DFT results

crystal  space group  case  theory  remark  result
SiGeO₄  P1  P = 2 GPa  HSE06  -  V/N 12.7 Å³ per atom
Ag₂Pb₂S₃  C2/m  cell parameters taken from Na₂Pb₂S₃  PET-OMAD-S (machine-learned potential)  without LO-TO splitting  highest optical phonon frequency at Γ 246 cm^-1